Calculated properties

formula, symmetry, system, method, remark, result
GeSb2Te4(0001) (R-3m)/MgTiO3(0001) (R-3) junction, -, -, r2SCAN+rVV10 with HSE06 band edges, this method missed its lab check, barrier height for electrons going from MgTiO3 to GeSb2Te4 -3.23 eV
rock-salt cadmium(II) oxide, -, substitutional Ni impurity at the Cd site (NiCd), HSE06, further charges may be stable, ZPL energy for electron capture by the +2 charge state 0.49 eV; lattice relaxation energy for electron capture by the +2 charge state 1.22 eV; average phonon energy ⟨ħω⟩ for electron trapping at a defect of charge +2 48 meV; lower-bound Huang-Rhys factor for capture of an electron by the defect with charge +2 25.2; classical activation energy for non-radiative electron capture by a centre of charge +2 0.11 eV
monoclinic Tb3ONSe2, "C2/m, No. 12", "Se on the N site (SeN), under the most favorable growth conditions for the defect", r2SCAN with HSE06 band edges, further charges may be stable, defect formation energy E^f for a mid-gap Fermi level 0.38 eV
2H-CuYO2, "P63/mmc, No. 194", hole carriers, HSE06+SOC, -, thermopower S with 1e+18 carriers/cm³ at 600 K 830 μV/K; thermopower S with 1e+19 carriers/cm³ at 600 K 631 μV/K; thermopower S with 1e+20 carriers/cm³ at 600 K 433 μV/K; thermopower S with 1e+21 carriers/cm³ at 600 K 236 μV/K
monoclinic diarsenic trioxide, "P21, No. 4", -, r2SCAN+rVV10, -, upper bound on the polarization switching barrier 66.3 meV atom⁻¹; polar double-well depth (upper bound) -4.4 meV atom⁻¹; ideal polarisation reversal field (upper limit) 63.4 MV/cm
Y2IrSb, Amm2, 193Ir Mössbauer spectrum, r2SCAN, -, QS(Ir) 3.84 mm/s; electric field gradient V_zz at Ir 24.7 ×10²¹ V/m²; asymmetry parameter of the electric field gradient at Ir 0.23
CrV2O6, P-1, -, r2SCAN+U, -, hull distance 49 meV atom⁻¹; volumetric mass density 3.68 g/cc
tetragonal Ru3MnHf4, "P4/mmm, No. 123", -, r2SCAN, -, T_Curie 69 K
monoclinic IrBiO4, "C2/c, No. 15", -, r2SCAN, -, root-mean-square displacement of Bi along one axis at 298 K 0.081 Å; root-mean-square displacement of Ir along one axis at 298 K 0.053 Å; root-mean-square displacement of O along one axis at 298 K 0.083 Å
Cs2AgCrCl6, Fm-3m, -, r2SCAN+U+rVV10, -, average spin moment m_s per Cr site including the moments it induces 3 μ_B
IrSbAs, P21/c, S on As's site, HSE06, further charges may be stable, transition level (+/-) above E_v 0.85 eV; transition level (+/-) below E_c 0.42 eV
monoclinic SnBa8Ge2, "C2/m, No. 12", 119Sn Mössbauer parameters, r2SCAN, -, QS(Sn) -0.55 mm/s; electric field gradient V_zz at Sn 6.62 ×10²¹ V/m²; asymmetry parameter of the electric field gradient at Sn 0.03
MgCdO2, Cm, "O vacancy, site 2a at 0.31 0 0.46, in the growth that favours it most", r2SCAN with HSE06 band edges, further charges may be stable, defect formation energy E^f for a mid-gap Fermi level 0.38 eV
ordered Hf0.5Zr0.5O2, "P-4m2, No. 115", "substitutional Gd impurity at the Zr site (GdZr), under the most favorable growth conditions for the defect", r2SCAN with HSE06 band edges, further charges may be stable, formation energy in the -1 charge state with the Fermi level at the valence band maximum 2.71 eV
tetragonal Mo2YCaO8, "I-4, No. 82", absolute temperature 600 K, r2SCAN+U, -, thermal-conductivity-weighted median phonon group velocity 2.9 km s⁻¹
tetragonal YNbO4, I41/a, "interstitial Nb, in the growth that favours it most", r2SCAN with HSE06 band edges, -, formation energy in the -1 charge state with the Fermi level at the valence band maximum 8.29 eV
beta-gallia, "C2/m, No. 12", Zr–vacancy defect pair (ZrGa–VO), r2SCAN, at or just beyond a band edge in HSE06, acceptor level (0/-) above E_v 3.64 eV
Hf4Mn2In5, P2/m, -, r2SCAN+SOC, -, μ_orb of Mn (spins ∥ b) -0.013 μ_B; orbital magnetic moment of manganese with spins along [0.44 0 1] -0.009 μ_B
V3WS6, P6322, -, r2SCAN, -, Curie-Weiss temperature θ_CW -321 K
monoclinic lithium iridate, "C2/c, No. 15", -, r2SCAN, -, electron DOS effective mass 18 m0; CB effective density of states at room temperature 1.9e+21 per cm³; energy separation to the next conduction band 0.00 eV; hole effective mass 13 m0; effective hole mass for density of states calculations 17 m0; valence-band effective DOS at room temperature 1.8e+21 per cm³
Nd2NiMnO6, P21/c, -, r2SCAN, -, Curie temperature T_C neglecting the 4f magnetic moments 149 K; mean-field transition temperature T_MF without 4f moments 245 K; Weiss temperature neglecting the 4f magnetic moments 222 K; magnon energy bandwidth 132 meV; spin wave stiffness D 61 meV Å²; exchange stiffness constant 1.1 pJ/m
tetragonal PdNa2H4, "I4/mmm, No. 139", hole carriers, HSE06+SOC, -, max. power factor/τ (T = 300 K) 19 ×10¹⁰ W/(m K² s); max. power factor/τ (T = 600 K) 38 ×10¹⁰ W/(m K² s); max. power factor/τ (T = 900 K) 45 ×10¹⁰ W/(m K² s)
triclinic MoIrTe4, "P1, No. 1", -, r2SCAN+rVV10, -, shortest Mo–Te bond length 2.59 Å; shortest Ir–Te bond length 2.63 Å
ZnPS3/GaS heterobilayer, -, -, r2SCAN+rVV10, -, interface dipole barrier -0.018 eV